{"compound": "3R-indium monoselenide", "system": "Ru_i center", "method": "hybrid DFT (HSE06)", "remark": "a lower state may be missing; less sure for a partly filled d or f shell; this method missed its lab check", "(+1/0) level relative to the valence band maximum [eV]": 0.18, "donor ionization energy (+1/0) [eV]": 0.98}
{"compound": "ZrO2", "space_group": "Pca21", "system": "interstitial Pt", "method": "r2SCAN with HSE06 band edges", "remark": "a lower state may be missing; spin-orbit coupling matters here, and is left out; less sure for a partly filled d or f shell; an unsure finite-size correction; the host's gap may be too narrow", "(+4/+2) level relative to the valence band maximum [eV]": 1.68, "(+4/+2) level's depth below the conduction band minimum [eV]": 3.82}
{"compound": "bixbyite indium(III) oxide", "system": "N_O–V_In center, in its lowest form at each charge", "method": "DD-r2SCAN", "remark": "its two charges lie on unlike sites or axes; not checked against measurements", "(+2/0) level relative to the valence band maximum [eV]": 2.67, "linear pressure coefficient of ε(+2/0) − E_VBM [meV/GPa]": -3, "∂(E_CBM − ε(+2/0))/∂P [meV/GPa]": 39}
{"compound": "zinc-blende silicon carbide", "system": "Ni_Si center, net spin 0 μB at charge +2 and 1 μB at charge +1", "method": "DFT (r2SCAN)", "remark": "this method missed its lab check", "(+2/+1) level relative to the valence band maximum [eV]": 0.01, "(+2/+1) level's depth below the conduction band minimum [eV]": 1.71}
{"compound": "H adatom on freestanding monolayer 1T-ZrS2", "method": "r2SCAN+rVV10", "remark": "a shallow level, mostly set by the cell's size; depends on the cell's size; such values missed their lab check", "(+1/0) level relative to the valence band maximum [eV]": 1.31, "donor ionization energy (+1/0) [eV]": 0.23, "charge-state transition energy E(+1/0) on the absolute vacuum scale [eV]": -5.49}
{"compound": "β-Si3N4", "space_group": "P63/m", "system": "interstitial O, in its lowest form at each charge", "method": "DD-r2SCAN", "remark": "not checked against measurements", "(+1/0) level relative to the valence band maximum [eV]": 0.51, "linear pressure coefficient of ε(+1/0) − E_VBM [meV/GPa]": -49, "∂(E_CBM − ε(+1/0))/∂P [meV/GPa]": 63}
{"compound": "monoclinic HfZrO4 (HZO)", "space_group": "P21", "system": "Ti_Zr center, an ordered alloy", "method": "hybrid DFT (HSE06)", "remark": "less sure for a partly filled d or f shell; the host's gap may be too narrow; this method missed its lab check", "acceptor ionization energy (0/-1) [eV]": 3.67, "(0/-1) level's depth below the conduction band minimum [eV]": 2.07, "(-1/-2) level relative to the valence band maximum [eV]": 5.15, "(-1/-2) level's depth below the conduction band minimum [eV]": 0.59}
{"compound": "HfO2", "space_group": "Pca21", "system": "F on O's site next to Ti on Hf's site, in its lowest form at each charge", "method": "DFT (r2SCAN)", "remark": "its two charges lie on unlike sites or axes; not checked against measurements", "(+1/0) level relative to the valence band maximum [eV]": 2.93, "linear pressure coefficient of ε(+1/0) − E_VBM [meV/GPa]": 15, "∂(E_CBM − ε(+1/0))/∂P [meV/GPa]": -4}
{"compound": "GaAs (gallium arsenide)", "system": "As-site Br", "method": "DD-RSH-CAM", "remark": "not converged with the cell's size; spin-orbit coupling matters here, and is left out; a charge may not be stable", "(+2/+1) level relative to the valence band maximum [eV]": 1.31, "(+2/+1) level's depth below the conduction band minimum [eV]": 0.26, "(+1/0) level relative to the valence band maximum [eV]": 1.34, "donor ionization energy (+1/0) [eV]": 0.23}
{"compound": "hexagonal lanthana", "space_group": "P-3m1", "system": "F_O center, in its lowest form at each charge", "method": "hybrid DFT (HSE06)", "remark": "its two charges lie on unlike sites or axes; not checked against measurements", "(+1/-1) level relative to the valence band maximum [eV]": 5.04, "linear pressure coefficient of ε(+1/-1) − E_VBM [meV/GPa]": 15, "∂(E_CBM − ε(+1/-1))/∂P [meV/GPa]": -10}
{"compound": "monoclinic GaAl7N8", "space_group": "Cm", "system": "Bi_Ga center, an ordered alloy", "method": "G0W0@r2SCAN + r2SCAN relaxation energies", "remark": "spin-orbit coupling matters here, and is left out; the host's gap may be too narrow; not converged with the cell's size; not checked against measurements", "(+1/0) level relative to the valence band maximum [eV]": 2.83, "acceptor ionization energy (0/-1) [eV]": 5.12}
{"compound": "interstitial Ga inside the layer of free-standing monolayer GaS", "method": "r2SCAN+rVV10+SOC", "remark": "such values missed their lab check", "(+2/+1) level relative to the valence band maximum [eV]": -0.90, "(+2/+1) level's depth below the conduction band minimum [eV]": 3.70, "charge-state transition energy E(+2/+1) on the absolute vacuum scale [eV]": -7.39}
{"compound": "sinoite (disilicon dinitride oxide)", "system": "As_Si center", "method": "hybrid DFT (HSE06)", "remark": "a charge may not be stable; the carriers may be the host's own; the host's gap may be too narrow; this method missed its lab check", "(-3/-4) level relative to the valence band maximum [eV]": 6.57, "(-3/-4) level's depth below the conduction band minimum [eV]": 0.03}
{"compound": "lithium ad-atom on a single freestanding sheet of 2H-phase WS2", "method": "rev-vdW-DF2", "remark": "a shallow level, mostly set by the cell's size; depends on the cell's size; such values missed their lab check", "(+1/0) level relative to the valence band maximum [eV]": 1.45, "donor ionization energy (+1/0) [eV]": 0.42, "charge-state transition energy E(+1/0) on the absolute vacuum scale [eV]": -4.48}
{"compound": "O interstitial in amorphous In-Ga-Zn-O (In:Ga:Zn = 4:1:1)", "system": "at a site where it rests at charge 0 as a peroxide ion, with O bonded to In at 2.12 Å, Ga at 2.18 Å, and O bonded to Zn at 1.97 Å, In at 2.12 Å", "method": "hybrid DFT (HSE06)", "remark": "a learned potential made the glass; not checked against measurements, and a related check on crystals missed; one site in one model; includes a lasting rearrangement of the glass", "(0/-2) level relative to the valence band maximum [eV]": 1.12}
{"compound": "extra Mg atom in phosphosilicate glass with one P to eight Si", "system": "mean over cells' lowest sites", "method": "r2SCAN+rVV10 on r2SCAN geometries", "remark": "not checked against measurements; the glass is a bond-switching model", "(+2/0) level relative to the valence band maximum [eV]": 2.55}